Crystal; Space group; Functional; Result
LiMn₂FeO₆; No. 146; r2SCAN+U; "largest atom-resolved magnetic moment 3.89 μ_B; net magnetization 0.13 T; min(E_non-FM) − EFM -41 meV per magnetic atom"
Ba₃Ga₃SbSi₂O₁₄; No. 150; r2SCAN, for one domain at 0 K; magnitude of d33 along [001] 0.0 pC/N